First-principles data

At the HSE06 level, LaAgF4 (101) (P4/mmm) (13.2 Å film) shows a VBM depth below vacuum of 7.6 eV.

According to HSE12s, Y substituting for Sc in Sc2IrAl (Fm-3m) (1 in 16) has a near-Fermi-level density of states (DOS, window half-width ≈ 0.4 eV) of 0.293 states/eV per atom.

At the PBEsol level, Sc3Zr3MnAs2 (P31m) shows a near-Fermi-level density of states (DOS, window half-width ≈ 0.4 eV) of 1.096 states/eV per atom.

At the LDA level, sodium tin bromide (NaSnBr3) (Cmc21) shows a directionally averaged hole effective mass (harmonic mean) of 1.238 m₀.

At the SG4 level, CaMgY2 (P4mm) shows a near-Fermi-level density of states (DOS, window half-width ≈ 0.4 eV) of 1.290 states/eV per atom.

At the PBEsol level, rock-salt neodymium phosphide (001) (11.5 Å film) (remark: doubtful: the run may have ended in a false, metastable or unconverged electronic or spin state) shows a γ_surf of 0.9 J m⁻².

According to PBEsol, a substitutional Au impurity at the Cu site (next to 8 Al) in Pt2NiCu2Al7 (Cm) (12.5% Au) (remark: doubtful: differences from other cells or methods may come from unequal k-meshes, smearings or other settings) has a lattice parameter a of 7.082 angstrom, a lattice parameter b of 4.086 angstrom and a unit-cell parameter c of 13.57 angstrom.

According to r2SCAN, Y2ZnAl (Fm-3m) has a lattice parameter a of 7.183 angstrom, a mass density of 4.841 g/cm³, an avg. NN distance rNN of 3.110 angstrom and a shortest interatomic distance of 3.110 angstrom.

At the PBEsol level, neutral Sn on the Ge site (site 2 of 3) in SnGe3S2Se2 (R3m) (32-atom cell, from the pure elements) shows a defect formation enthalpy ΔHf of -0.2 eV.

At the HSE12s level, a substitutional Lu impurity at the La site (12-fold site) in La3PdCu3 (C2) (1 in 15) shows a near-Fermi-level density of states (DOS, window half-width ≈ 0.4 eV) of 0.683 states/eV per atom.

At the r2SCAN level, CaC6 (P63/mmc) shows a near-Fermi-level density of states (DOS, window half-width ≈ 0.4 eV) of 0.202 states/eV per atom.

According to r2SCAN, Ti2CSb (11-20) (P63/mmc) (8.0 Å film) has an avg. NN distance rNN of 2.249 angstrom, a height difference between the highest and lowest nuclei in the film of 7.480 angstrom and a shortest interatomic distance of 2.025 angstrom.

According to optB88-vdW, the neutral Nb vacancy (site 6 of 6) in Ta2Nb6AsP7 (Pm) (32-atom cell, from the pure elements) (remark: doubtful: it includes the strain energy of another functional's geometry) has a defect formation enthalpy ΔHf of 4.0 eV.

At the optPBE-vdW level, BaPt4Si4 (100) (I4/m) (8.4 Å film) (remark: doubtful: it includes the strain energy of another functional's geometry) shows a γ_surf of 1.2 J m⁻².

According to HSE06, Mg2Ir2Al (100) (Immm) (7.8 Å film) has an E_vac − EF of 4.2 eV.

According to r²SCAN+D3(BJ)-ATM, RbKC2 (Pnma) has a directionally averaged hole effective mass (harmonic mean) of 2.294 m₀.

At the SG4 level, a sheet of ScSiSe3 shows an electron affinity of 4.8 eV.

According to MACE-MPA-0+D3(BJ) (machine-learned potential), MgCdTe2 (Cm) has an incompressibility of 39 GPa.

According to rVV10, Mg3Sn5O8 (P4mm) has an electron effective mass of 0.59 m₀.

According to r2SCAN, Pb2CdSnTe4 (P4mm) has an average volume per atom of 33 A^3/atom.

At the PBEsol level, CsVCl6 (010) (C2/m) (17.2 Å film) shows a γ_surf of 0.0 J m⁻².

At the PBEsol level, a (110) thin film of Ca3Mg2Al (about 11 Å thick, with Ba for the outermost Ca) shows an E_vac − EF of 2.3 eV.

At the r²SCAN+rVV10 level, yttrium fluoroselenide (YSeF) (P4/nmm) shows a calculated maximum bandgap in the neighbourhood of the Fermi energy of 1.423 eV and a calculated energy of the lowest unoccupied state relative to the highest occupied state of 1.423 eV.

At the PET-OMat-S (machine-learned potential) level, a substitutional Al impurity at the Li site in MgLi3 (Pm-3m) (1 in 24) shows a ΔE_sub of -0.3 eV.

According to PBEsol, Y3Pt2AgIn3 (P-62m) (remark: without LO-TO splitting) has a top zone-centre optical mode of 175 cm^-1.

According to r2SCAN, the neutral Au vacancy (11-fold site) in Ni2AuIn2 (P3m1) (30-atom cell) has a near-Fermi-level density of states (DOS, window half-width ≈ 0.4 eV) of 0.586 states/eV per atom.

According to LDA, Ca3WN3 (0001) (P63/m) (10.0 Å film) has an E_vac − EF of 2.2 eV.

According to r²SCAN+D3(BJ)-ATM, ZrS2Br2 (C2/m) has an electron effective mass of 2.79 m₀.

According to r²SCAN+rVV10, a substitutional Ru impurity at the Mg site in magnesium acetylide (MgC2) (P42/mnm) (25% Ru) (remark: doubtful: the moment doesn't fit the electron count, so bands are partly filled on this k-mesh) has a net μ_spin per cell of 0.800 μ_B and a maximum local spin moment of 0.801 μ_B.

According to r²SCAN+rVV10, a substitutional Ir impurity at the Pb site in α-lead(II) oxide (P4/nmm) (1 in 16) (remark: doubtful: differences from other cells or methods may come from unequal k-meshes, smearings or other settings) has a maximum local spin moment of 0.632 μ_B.

According to LDA, TiRh7 (Fm-3m) has a near-Fermi-level density of states (DOS, window half-width ≈ 0.4 eV) of 1.012 states/eV per atom.

At the SevenNet-l3i5+D3(BJ) (machine-learned potential) level, YCuS2 (P3m1) shows an elastic tensor component C44 of 13.17 GPa, a VRH Poisson's ratio of 0.371, a polycrystalline longitudinal sound velocity of 5.050 km/s, an aggregate shear-wave velocity VS of 2.285 km/s and a θD from the mean sound velocity of 284.3 K.